DFT results

PdTl6 (#123) | WC | density of states within about 0.2 eV of the Fermi level: 0.554 states/eV per atom
AgCu3S2 (R-3m) | DFT-r2SCAN | density of states within about 0.2 eV of the Fermi level: 0.068 states/eV per atom